Simulation summary

HSE06 ΔSCF on r²SCAN geometries predicts that a Ga atom (with a share of the trapped electrons; neighbours O at 1.85, 1.90, 2.04 and 2.31 Å; nearest metal Ga at 2.46 Å; 1.59 Å from the defect) at an O vacancy (charge 0; the missing O was bonded to 3 Ga; nearest metals Ga at 1.5 Å, Ga at 1.6 Å, Ga at 2.2 Å, Ga at 3.5 Å and Ga at 3.9 Å) in amorphous InGaO_x (In/Ga = 1/5) (remark: not checked against measurements; a learned potential made the glass) has a Ga 2p core-level binding energy shift relative to the Ga average in the defect-free film of -0.64 eV. HSE06 ΔSCF on r²SCAN geometries predicts that a Ga atom (with a share of the trapped electrons; neighbours O at 1.86, 1.88 and 1.90 Å; nearest metal In at 2.64 Å; 2.19 Å from the defect) at an O vacancy holding one H (charge -1; as H on metal; the missing O was bonded to 2 Ga and 1 Zn; nearest metals Ga at 2.0 Å, Ga at 2.2 Å, In at 2.6 Å, Zn at 2.6 Å and Ga at 3.3 Å) in low-density a-InGaZnO₄ model with ρ = 5.24 g·cm⁻³ (remark: not checked against measurements; a learned potential made the glass; it may ionize in a larger cell; metals trap two of the electrons, and in HSE06 such forms are almost never as stable as charge +1; without the cell's charged background, about 0.2 eV higher per unit of positive charge) has a Ga 2p core-level binding energy shift relative to the Ga average in the defect-free film of -0.50 eV. HSE06 ΔSCF on r²SCAN geometries predicts that a Ga atom (with a share of the trapped electrons; neighbours O at 1.88, 1.96 and 1.99 Å; nearest metal Ga at 2.41 Å; 1.9 Å from the defect) at an O vacancy holding one H (charge -1; as H on metal; the missing O was bonded to 3 Ga; nearest metals Ga at 1.7 Å, Ga at 1.9 Å, Ga at 2.3 Å, Ga at 3.4 Å and Ga at 3.6 Å) in Ga₂O₃ (amorphous) (remark: not checked against measurements; a learned potential made the glass; metals trap two of the electrons, and in HSE06 such forms are almost never as stable as charge +1; without the cell's charged background, about 0.2 eV higher per unit of positive charge) has a Ga 2p core-level binding energy shift relative to the Ga average in the defect-free film of -0.59 eV. r²SCAN ΔSCF gives the nearest metal to an H on metal at an O vacancy holding two H (charge +2) in amorphous InGaO_x (In/Ga = 1/1) (remark: not checked against measurements; a learned potential made the glass; without the cell's charged background, about 0.2 eV higher per unit of positive charge; some sites aren't minima in HSE06) an avg. ΔBE(Ga 2p) (4 Ga sites, vs. mean Ga BE of the defect-free film) of 0.33 eV, a lowest shift in Ga 2p core-electron binding energy (ΔCEBE) among 4 gallium sites, measured from the gallium mean in the defect-free film of 0.14 eV and a Ga 2p BE shift vs. the defect-free film's Ga mean (highest of 4 sites occupied by Ga) of 0.78 eV. PBEsol ΔSCF on r²SCAN geometries gives a lithium interstitial defect next to substitutional gallium (Liᵢ–Ga(Si)) in diamond cubic Si (charge 0, atom: Ga with 4 Si at 2.34 to 2.44 Å and 1 Li at 2.39 Å, part of the defect) (remark: such values missed their lab check, which had only other elements; one k-point can split like atoms by about 0.3 eV) a Ga 2p core-level binding energy shift relative to substitutional Ga on the Si site in charge state -1 of 0.54 eV. r²SCAN ΔSCF on HSE06 geometries predicts that a Ga atom (bonded to 2 O at 1.90 to 1.93 Å and 2 As at 2.42 to 2.47 Å; 1.0 Å into the In0.5Ga0.5As from the interface) in a stack of Al₂O₃ on In₀.₅Ga₀.₅As(001) (cation-term.) (remark: atoms' shifts narrowly missed their lab check; one small model of the interface; the alloy is an ordered stand-in) has a ΔBE(Ga 2p) vs. the In₀.₅Ga₀.₅As interior mean of 0.18 eV. r²SCAN ΔSCF gives a Ga atom (neighbours O at 1.87, 1.91, 1.95, 1.95 and 2.04 Å; nearest metal In at 2.99 Å; 2.52 Å from the defect) at interstitial H (charge +1; as a hydroxyl; nearest metals Ga at 2.4 Å, In at 2.5 Å, Ga at 2.5 Å, In at 2.6 Å and In at 3.3 Å) in amorphous InGaO_x (In/Ga = 3/1) (remark: not checked against measurements; a learned potential made the glass; without the cell's charged background, about 0.2 eV higher per unit of positive charge) a Ga 2p core-level binding energy shift relative to the Ga average in the defect-free film of -0.01 eV. LAK ΔSCF on r²SCAN geometries gives a Ga atom (with a share of the trapped electrons; neighbours O at 1.89, 1.92 and 1.97 Å; nearest metal Ga at 2.41 Å; 1.69 Å from the defect) at an O vacancy holding one H (charge -1; as H on metal; the missing O was bonded to 1 In, 2 Ga and 1 Zn; nearest metals Ga at 1.7 Å, Ga at 1.7 Å, Zn at 1.9 Å, In at 2.6 Å and Ga at 3.2 Å) in amorphous In-Ga-Zn-O (In:Ga:Zn = 1:3:6) (remark: not checked against measurements; a learned potential made the glass; metals trap two of the electrons, and in HSE06 such forms are almost never as stable as charge +1; without the cell's charged background, about 0.2 eV higher per unit of positive charge) a Ga 2p core-level binding energy shift relative to the Ga average in the defect-free film of -0.22 eV. r²SCAN ΔSCF on HSE06 geometries predicts that a Ga atom (bonded to 3 N at 2.02 to 2.04 Å and 1 Al at 2.61 Å; 1.5 Å from the defect's centre; 0.7 Å into the Al0.25Ga0.75N from the interface at the Ga face (0001) of Al0.25Ga0.75N) at an O vacancy (charge 0; 0.8 Å into the amorphous Al2O3 from the interface at the Ga face (0001) of Al0.25Ga0.75N) in a stack of Al2O3 on Al0.25Ga0.75N(0001) (remark: atoms' shifts narrowly missed their lab check; one small model of the interface; the glass has partly ordered) has a Ga 2p binding energy minus its average over interior sites of the Al₀.₂₅Ga₀.₇₅N without the defect of -0.56 eV. PBEsol ΔSCF on r²SCAN geometries gives gallium incorporated on the tin sublattice next to fluorine incorporated on the oxygen sublattice (GaSn–FO) in rutile SnO₂ (charge 0, atom: Ga with 5 O at 1.91 to 2.00 Å and 1 F at 2.29 Å, part of the defect) (remark: such values missed their lab check, which had only other elements) a Ga 2p core-level binding energy shift relative to substitutional Ga on the Sn site in charge state -1 of 0.67 eV. HSE06 ΔSCF on r²SCAN geometries gives a Ga atom (neighbours O at 1.82, 1.83 and 1.90 Å; H at 1.59 Å; nearest metal Ga at 3.07 Å; 1.59 Å from the defect) at an O vacancy holding one H (charge -1; as H on metal; the missing O was bonded to 2 In and 1 Ga; nearest metals In at 1.9 Å, Ga at 2.1 Å, In at 2.3 Å, Zn at 2.7 Å and Zn at 3.2 Å) in amorphous In-Ga-Zn oxide (In:Ga:Zn = 2:1:1) (remark: not checked against measurements; a learned potential made the glass; it may ionize in a larger cell; metals trap two of the electrons, and in HSE06 such forms are almost never as stable as charge +1; without the cell's charged background, about 0.2 eV higher per unit of positive charge) a Ga 2p core-level binding energy shift relative to the Ga average in the defect-free film of -0.35 eV. r²SCAN ΔSCF gives a Ga atom (with a share of the trapped electrons; neighbours O at 1.94, 1.94 and 2.23 Å; H at 1.76 Å; nearest metal Ga at 2.50 Å; 1.74 Å from the defect) at an O vacancy holding one H (charge -1; as H on metal; the missing O was bonded to 2 Ga and 2 Zn; nearest metals Ga at 1.1 Å, Ga at 1.7 Å, Zn at 2.5 Å, Ga at 3.2 Å and Zn at 3.4 Å) in amorphous Ga-Zn oxide (Ga:Zn = 2:1) (remark: not checked against measurements; a learned potential made the glass; metals trap two of the electrons, and in HSE06 such forms are almost never as stable as charge +1; includes a lasting rearrangement of the glass; without the cell's charged background, about 0.2 eV higher per unit of positive charge) a Ga 2p core-level binding energy shift relative to the Ga average in the defect-free film of -0.44 eV. HSE06 ΔSCF on r²SCAN geometries gives a Ga atom (neighbours O at 1.86, 1.86 and 1.87 Å; H at 1.53 Å; nearest metal Zn at 2.88 Å; 1.53 Å from the defect) at interstitial H (charge -1; as H on metal; nearest metals Ga at 1.5 Å, Ga at 2.3 Å, Zn at 2.5 Å, Zn at 3.0 Å and Ga at 3.1 Å) in amorphous In-Ga-Zn-O (In:Ga:Zn = 1:1:4) (remark: not checked against measurements; a learned potential made the glass; usually not the lowest form at this charge; without the cell's charged background, about 0.2 eV higher per unit of positive charge) a Ga 2p core-level binding energy shift relative to the Ga average in the defect-free film of -0.40 eV. HSE06 ΔSCF on r²SCAN geometries gives a Ga atom (with a share of the trapped electrons; neighbours O at 1.82, 1.89 and 1.89 Å; nearest metal Ga at 2.52 Å; 1.57 Å from the defect) at an O vacancy (charge 0; the missing O was bonded to 2 Ga and 1 Zn; nearest metals Ga at 1.5 Å, Ga at 1.6 Å, Zn at 2.0 Å, Zn at 2.7 Å and Zn at 3.6 Å) in amorphous GaZnO_x (Ga/Zn = 1/2) (remark: not checked against measurements; a learned potential made the glass) a Ga 2p core-level binding energy shift relative to the Ga average in the defect-free film of -0.33 eV. HSE06 ΔSCF on r²SCAN geometries predicts that Ge on As's site in zinc-blende GaAs in F-43m (charge -1, atom: Ga with 1 Ge at 2.40 Å and 3 As at 2.47 Å, 2.4 Å from the defect) (remark: such values missed their lab check, which had only other elements; one k-point can split like atoms by about 0.3 eV) has a ΔBE(Ga 2p) vs. defect-free bulk of -0.61 eV. HSE06 ΔSCF on r²SCAN geometries predicts that a Ga atom (with a share of the trapped electrons; neighbours O at 1.84, 1.89 and 1.97 Å; nearest metal In at 2.71 Å; 2.24 Å from the defect) at an O vacancy holding one H (charge -1; as H on metal; the missing O was bonded to 2 In and 2 Ga; nearest metals Ga at 1.8 Å, Ga at 2.2 Å, In at 2.3 Å, In at 2.3 Å and Ga at 3.4 Å) in amorphous In-Ga-Zn-O (In:Ga:Zn = 4:1:1) (remark: not checked against measurements; a learned potential made the glass; the structure isn't a minimum in HSE06; it may ionize in a larger cell; metals trap two of the electrons, and in HSE06 such forms are almost never as stable as charge +1; without the cell's charged background, about 0.2 eV higher per unit of positive charge) has a Ga 2p core-level binding energy shift relative to the Ga average in the defect-free film of -0.04 eV. r²SCAN ΔSCF gives the nearest metal to an H on metal at interstitial H (charge -1) in amorphous In-Ga-Zn-O (In:Ga:Zn = 2:3:1) (remark: not checked against measurements; a learned potential made the glass; without the cell's charged background, about 0.2 eV higher per unit of positive charge; most sites include a lasting rearrangement of the glass; most sites probably have a lower form) an avg. ΔBE(Ga 2p) (4 Ga sites, vs. mean Ga BE of the defect-free film) of -0.27 eV, a lowest shift in Ga 2p core-electron binding energy (ΔCEBE) among 4 gallium sites, measured from the gallium mean in the defect-free film of -0.42 eV and a Ga 2p BE shift vs. the defect-free film's Ga mean (highest of 4 sites occupied by Ga) of -0.10 eV. LAK ΔSCF on r²SCAN geometries gives a Ga atom (neighbours O at 1.83, 1.86, 1.86 and 1.86 Å; nearest metal Zn at 2.87 Å; 2.44 Å from the defect) at interstitial H (charge +1; as a hydroxyl; nearest metals Ga at 2.4 Å, In at 2.5 Å, Zn at 2.8 Å, Ga at 2.9 Å and In at 3.4 Å) in amorphous In-Ga-Zn-O (In:Ga:Zn = 2:2:1) (remark: not checked against measurements; a learned potential made the glass; without the cell's charged background, about 0.2 eV higher per unit of positive charge) a Ga 2p core-level binding energy shift relative to the Ga average in the defect-free film of 0.71 eV. r²SCAN ΔSCF predicts that W on Ga's site in wurtzite GaN in P63mc (charge +3, atom: Ga with 4 N at 1.91 to 2.08 Å, 3.3 Å from the defect) (remark: such values missed their lab check, which had only other elements) has a ΔBE(Ga 2p) vs. defect-free bulk of 1.39 eV, an initial-state component of the gallium 2p XPS chemical shift, referenced to the defect-free host of 1.43 eV and a final-state relaxation contribution to the Ga 2p BE shift from the perfect-lattice value of -0.04 eV. PBEsol ΔSCF on HSE06 geometries predicts that a Ga atom (bonded to 6 O at 1.82 to 2.18 Å; 2.2 Å into the β-Ga2O3 from the interface) in a stack of amorphous SiO2 on β-Ga2O3(010) (remark: atoms' shifts narrowly missed their lab check; one small model of the interface) has a ΔE_B(Ga 2p) relative to the average inside β-Ga₂O₃ of 0.06 eV, an initial-state part of the Ga 2p shift (relative to the mean line inside the β-Ga2O3) of -0.16 eV and a final-state (screening) part of the Ga 2p shift (relative to the mean line inside the β-Ga2O3) of 0.22 eV. r²SCAN ΔSCF gives a Ga atom (neighbours O at 1.84, 1.92, 1.96 and 1.99 Å; H at 1.80 Å; nearest metal Zn at 2.87 Å; 1.8 Å from the defect) at an O vacancy holding one H (charge +1; as H on metal; the missing O was bonded to 2 In and 1 Ga; nearest metals Ga at 1.8 Å, In at 2.1 Å, In at 2.2 Å, Ga at 3.1 Å and Ga at 3.2 Å) in amorphous In-Ga-Zn oxide (In:Ga:Zn = 1:3:2) (remark: not checked against measurements; a learned potential made the glass; without the cell's charged background, about 0.2 eV higher per unit of positive charge) a Ga 2p core-level binding energy shift relative to the Ga average in the defect-free film of 0.75 eV. r²SCAN ΔSCF predicts that a Ga atom (neighbours O at 1.83, 1.84, 1.85 and 1.97 Å; nearest metal In at 2.90 Å) in amorphous In-Ga-Zn-O (In:Ga:Zn = 2:1:2) (defect-free, quenched sample 3) (remark: not checked against measurements; a learned potential made the glass) has a Ga 2p core-level binding energy shift relative to the Ga average in the defect-free film of -0.18 eV. HSE06 ΔSCF on r²SCAN geometries gives a Ga atom (neighbours O at 1.85, 1.87, 1.88, 2.01 and 2.09 Å; nearest metal In at 3.21 Å) in amorphous In-Ga-Zn-O (In:Ga:Zn = 10:1:1) (defect-free, quenched sample 4) (remark: not checked against measurements; a learned potential made the glass) a Ga 2p core-level binding energy shift relative to the Ga average in the defect-free film of 0.03 eV. LAK ΔSCF on r²SCAN geometries gives the nearest metal to an H on metal at an O vacancy holding one H (charge +1) in amorphous GaZnO_x (Ga/Zn = 5/1) (remark: not checked against measurements; a learned potential made the glass; without the cell's charged background, about 0.2 eV higher per unit of positive charge; some sites include a lasting rearrangement of the glass) an avg. ΔBE(Ga 2p) (6 Ga sites, vs. mean Ga BE of the defect-free film) of 0.09 eV, a lowest shift in Ga 2p core-electron binding energy (ΔCEBE) among 6 gallium sites, measured from the gallium mean in the defect-free film of -0.14 eV and a Ga 2p BE shift vs. the defect-free film's Ga mean (highest of 6 sites occupied by Ga) of 0.32 eV.